First-principles data

formula	case	method	remark	Mo 3d5/2 core-level binding energy relative to EF (calibrated against one experimental peak) [eV]	ΔBE(Mo 3d5/2) vs. the substrate peak [eV]
clean Mo(110)	surface Mo atom (bonded to 10 Mo, and to Ru of the adsorbate; 0.1 Å above the adsorbate-free surface's top heavy atom) beside intact adsorbed (2,4-dimethylpentadienyl)(ethylcyclopentadienyl)ruthenium, at a coverage of 0.89/nm²	RPBE ΔSCF on r2SCAN+rVV10 geometries	its lab check passed, but had no case like this; partly dissociated, with a bond stretched by over 18%	227.72	-0.18